Crystal	Space group	Functional	Alloy formation enthalpy from the Immm parent compounds Hf2PdSi2 and Ta2PdSi2 [meV per atom]
HfTaPdSi2	Cm	RPA@r2SCAN	-18.77